First-principles data

When PbSnS$_{2}$ (space group R-3m) (+1.5% equibiaxial strain in (0001)) is calculated with PBEsol (remark: without LO-TO splitting), the highest Γ-point phonon frequency is 224 cm⁻¹.

We ran HSE06 on Cu$_{2}$YGaS$_{4}$ (space group I-4) (using the Cu$_{2}$InGaS$_{4}$ cell parameters) and found that its calculated E$_{g}$^dir is 2.724 eV.

When Nb$_{6}$VZn (space group I4/mmm) is calculated with PBEsol (remark: doubtful), the ρ(300 K) is 63.3 μΩ·cm.

We ran PBEsol on La2CCl (space group R-3m) and found that its ρ(300 K) is 34.9 μΩ·cm.

When LuH$_{2}$Cl (space group R-3m) is calculated with optPBE-vdW, the minimum optical phonon frequency ω$_{min}$ at the Γ point (imaginary modes negative) is 51.59 cm⁻¹.

We ran r2SCAN0 on ScO$_{2}$ (space group C2/m) (-1.5% uniaxial strain parallel to [100]) and found that its calculated E$_{g}$^dir is 6.511 eV.

When CaCdSi (space group F-43m) is calculated with PET-MAD-S 1.6+D3(BJ) (machine-learned potential), the E$_{form}$ is -0.36 eV atom⁻¹.

We ran rVV10 on HfTe2 (space group P63mc) (at 4.5 GPa) and found that its atomic volume is 28.4 A^3/atom.

When MnRhF$_{6}$ (space group R-3) is calculated with PBEsol (remark: not the ground state; without LO-TO splitting), the highest Γ-point phonon frequency is 520 cm⁻¹.

We ran AK13 on PbMg$_{3}$SeTe$_{3}$ (space group P3m1) and found that its hole conductivity effective mass (directional harmonic mean) is 1.293 m_e.

When Mg$_{2}$Sc (space group Fd-3m) is calculated with r²SCAN, the minimum optical phonon frequency ω$_{min}$ at the Γ point (imaginary modes negative) is 115.2 cm⁻¹.

We ran PBEsol on LaScIn$_{2}$O$_{6}$ (space group R-3) and found that its shear modulus (VRH average) is 55.01 GPa, its VRH Young's modulus is 144.0 GPa, its C11 is 229.8 GPa, its C12 is 98.20 GPa and its C13 is 74.32 GPa.

When C40 CrSi$_{2}$ (space group P6$_{2}$22) (-2.4% uniaxial strain parallel to [0001]) is calculated with PBEsol, the energy relative to the unstrained structure is 8.794 meV/atom and the applied uniaxial stress (σ > 0 for tension) is -10.25 GPa.

We ran r2SCAN+SOC on ordered Mg$_{0.5}$Cd$_{0.5}$SnP$_{2}$ (space group I-4) and found that its hole conductivity effective mass (directional harmonic mean) is 0.261 m_e.

We ran r²SCAN on Lu$_{2}$HfN$_{3}$ (space group P-3m1) (using the Y$_{2}$HfN$_{3}$ cell parameters) and found that its density of states N(E) averaged over approximately E$_{F}$ ± 0.2 eV is 0.170 states/eV per atom.

When CaGaTaO$_{5}$ (space group C2/c) is calculated with HSE06+BSE, the E$_{b}$^exc of the direct-exciton ground state is 0.656 eV and the index of refraction n at a wavelength of 589 nm accounting for electron-hole attraction is 2.088.

We ran PBEsol on CaPtAu$_{2}$ (space group P4/mmm) and found that its atomic volume is 17.7 A^3/atom.

When Ba$_{2}$InAsO$_{6}$ (space group Fm-3m) is calculated with OFR2, the E$_{form}$ is -2.17 eV atom⁻¹.

When Cs2KLaCl6 (space group Fm-3m) is calculated with r²SCAN, the E$_{form}$ is -2.48 eV atom⁻¹.

When Sc$_{4}$As$_{3}$Se (space group Pm-3m) is calculated with r²SCAN, the E$_{form}$ is -1.71 eV atom⁻¹.

We ran HSE06 on Ag$_{2}$BiGaO$_{4}$ (space group P-3m1) and found that its C13 is 83.02 GPa, its C33 is 329.4 GPa, its C44 is 11.12 GPa, its Poisson's ratio (Voigt–Reuss–Hill average) is 0.402, its longitudinal sound speed in the polycrystalline material is 4.239 km s⁻¹ and its aggregate shear-wave velocity V$_{S}$ is 1.713 km s⁻¹.

We ran PBEsol on PbSnSe$_{2}$ (space group P4/mmm) (remark: without LO-TO splitting) and found that its highest Γ-point phonon frequency is 103 cm⁻¹.

We ran r²SCAN on ordered Si$_{0.5}$Ge$_{0.25}$Sn$_{0.25}$ (space group Pmm2) and found that its atomic volume is 24.0 A^3/atom.

When ScAlGe (space group I4/mmm) is calculated with r²SCAN, the lattice constant a is 3.950 angstrom, the unit cell dimension c is 13.73 angstrom, the ρ is 4.482 g/cc and the mean NN distance is 2.744 angstrom.

We ran HSE06+D3(BJ) on TaReS$_{2}$Se$_{2}$ (space group P3m1) (remark: without LO-TO splitting) and found that its highest Γ-point phonon frequency is 406 cm⁻¹.

When CN$_{6}$O (space group Pnma) (at p = 8 GPa) is calculated with r2SCAN+D3(BJ) (remark: without LO-TO splitting), the highest Γ-point phonon frequency is 2321 cm⁻¹.

When MgHgBeS$_{3}$ (space group Imm2) (-1.5% equibiaxial strain in (001)) is calculated with r2SCAN+rVV10, the energy relative to the unstrained structure is 2.320 meV/atom and the mean in-plane stress (negative in compression) is -1.207 GPa.

When CsCl-type CoGa (applied [001]–[110] shear of +6.75%) is calculated with OFR2, the density of states N(E) averaged over approximately E$_{F}$ ± 0.2 eV is 0.666 states/eV per atom, the mean Fermi speed is 2.597 10⁵ m/s, the energy relative to the unstrained structure is 20.73 meV/atom and the τ$_{shear}$ is 8.628 GPa.

We ran GFN1-xTB (tight binding) on Si$_{5}$C (space group Imm2) (at p = 3 GPa) and found that its atomic volume is 17.3 A^3/atom.

When α-Ti (space group P6$_{3}$/mmc) is calculated with PBEsol+DMFT, the largest lasting magnetic moment of any d shell in the paramagnetic regime is 0.151 μB, the max. instantaneous d moment is 1.676 μB and the mass enhancement m*/m is 1.205.

When YGa$_{4}$AlP$_{6}$ (space group P3m1) is calculated with PBEsol, the hole conductivity effective mass (directional harmonic mean) is 0.357 m_e.

When Hf$_{2}$TiSe$_{3}$Te$_{3}$ (space group P3m1) is calculated with r2SCAN+D3(BJ) (remark: without LO-TO splitting), the highest Γ-point phonon frequency is 271 cm⁻¹.